[r2SCAN+rVV10] C13H13AgN2O2S [P-1, #2]: mean Bader basin volume (Ag) = 22.9 Å³, mean Bader basin volume (C) = 10.2 Å³, mean Bader basin volume (O) = 18.1 Å³, mean Bader basin volume (N) = 13.0 Å³, mean Bader basin volume (H) = 6.5 Å³, mean Bader basin volume (S) = 5.6 Å³